First-principles data

orthorhombic Ba₂SrCaSe₄ (space group Cmmm) / DFT-PBEsol (remark: doubtful) / electron band mass: 0.39 m₀
orthorhombic BiSbOSe₂ (space group Cmc2₁) / vdW-DF2 (remark: doubtful: it relaxed to a cell whose proportions differ from the given one's by over 8%) / electron band mass: 0.28 m₀
Ge3Ga3Sb3SeS2 (space group P31m) / vdW-DF3-opt2 / electron band mass: 0.19 m₀
monoclinic InScGaB₂N₅ (space group Cm) / r2SCAN+D3(BJ) / electron band mass: 0.51 m₀
Ge4SeS3 (space group Pm) / r2SCAN-L (remark: doubtful) / electron band mass: 0.32 m₀
cubic Ba₂AuP (space group Fm-3m) / WC / electron band mass: 0.14 m₀
monoclinic K₂CdThTe₃S (space group Pm) / DFT-PBEsol / electron band mass: 0.56 m₀
triclinic Ca₂BrCl₇ (space group P1) / DFT-PBEsol (remark: doubtful) / electron band mass: 0.98 m₀
monoclinic Al₄Si₄AsP₃ (space group Cm) / rev-vdW-DF2 (remark: doubtful) / electron band mass: 0.36 m₀
monoclinic SrGe₂Br₃Cl₃ (space group Cm) / r2SCAN+rVV10 (remark: doubtful) / electron band mass: 0.73 m₀
monoclinic Ti₂PtS₄Se₂ (space group C2/m) / HSE06+D3(BJ) / electron band mass: 0.80 m₀
rhombohedral CaLi₄P₂ (space group R-3m) / rMS-RPBEl / electron band mass: 0.44 m₀
trigonal RbNiBiF₆ (space group P3) / DFT-PBEsol (remark: doubtful) / electron band mass: 5.87 m₀
orthorhombic Be₄MgSe₄Te (space group Imm2) / mBEEF / electron band mass: 0.43 m₀
tetragonal Cu₂GaBS₄ (space group I-42m) / DFT (r2SCAN) (remark: doubtful) / electron band mass: 0.26 m₀
BaGe2F6 (space group Immm) / OFR2 / electron band mass: 1.34 m₀